Simulation summary

| Crystal | Space group | Functional | Remark | Result |
|---|---|---|---|---|
| Ta2Nb6Mo | P-1 | r2SCAN meta-GGA | - | absolute value of eQV_zz/h at the molybdenum nucleus 1.26 MHz; max. NQR freq. (Mo) 0.347 MHz |
| InW4Se8 | F-43m | r2SCAN meta-GGA | - | depth of the other spin channel's band edge below the valence band maximum 0.09 eV; conduction band edge splitting ΔE_c between spin channels 0.75 eV |
| NaAg2AcCl6 | R3 | r2SCAN+rVV10 | - | conduction-band effective mass parallel to the ab plane 0.43 m₀; electron effective mass along c 0.41 m₀ |
| Ag3UBr2F6 | C2/m | r2SCAN+U | - | hole eff. mass (b direction) 1.5 m₀; hole effective mass at 28 degrees from the direction perpendicular to the ab plane 1.5 m₀; hole eff. mass (9° from [10−1]) 3.4 m₀ |
| Ag2InTe3 | Cc | r2SCAN+rVV10 | - | DOS at the Fermi level (SOC included) 0.44 per eV per atom |
| HfMo2Ga2 | P4/mbm | r2SCAN meta-GGA | - | Re ε_r at 633 nm wavelength 12; imaginary relative permittivity (2nk) at 633 nm 18 |
| C14H9Cu2N5S2 | P-1 | r2SCAN+rVV10 shifted to the HSE06 gap | - | calculated absorption edge offset above E_g 0.06 eV; photon energy at which the direct absorption coefficient reaches 10 μm⁻¹ 3.54 eV; optical absorption coefficient for vertical transitions at a wavelength of 589 nm 0.00 per μm; photovoltaic efficiency limit of a 0.5 μm film from direct optical transitions 16.3 % |
| Sr2Ca3Si7 | P-62m | r2SCAN meta-GGA | metallic, and in good metals electrons carry most of the heat | K/μ 1.47; speed of longitudinal sound waves 6.23 km/s; shear-wave speed c_s 3.73 km/s; mean sound velocity v_m 4.12 km/s; θ_Debye 429 K; theoretical minimum κ_L 0.93 W/m-K |